Calculated properties

## amorphous InGaZnO4 of low density (5.53 g/cm³), O atom (bonded to 3 Ga; 3.52 Å from the defect) at interstitial H (charge -1; as a hydroxyl; nearest metals Ga at 2.4 Å, Ga at 2.5 Å, Zn at 2.5 Å, Zn at 2.7 Å and In at 2.9 Å)
DFT-r2SCAN results
remark: not checked against measurements; a learned potential made the glass; metals trap two of the electrons, and in HSE06 such forms are almost never as stable as charge +1; includes a lasting rearrangement of the glass; without the cell's charged background, about 0.2 eV higher per unit of positive charge; with the core hole its sign may differ
initial-state ΔBE(O 1s) vs. the O mean in the defect-free film: 0.23 eV
ΔE_B(O 1s, initial state) with respect to the same site in the defect-free cell: -0.20 eV